DFT results

HSE06 ΔSCF on r²SCAN+rVV10 geometries gives a surface Zr atom (bonded to 6 O, and to Cl of the adsorbate; 1.1 Å below the adsorbate-free surface's top heavy atom) beside the adsorbed product of the step O-H* + AlCl3 → O-AlCl2* + HCl on surface-hydroxylated m-ZrO2(001) (7.5 OH_br/nm²) (coverage 0.93 × 10¹⁴ cm⁻²) (remark: its lab check passed, but had no case like this; the product may have lower forms; less sure for a transition metal in a compound) a Zr 3d5/2 binding energy shift relative to the substrate peak of -0.01 eV.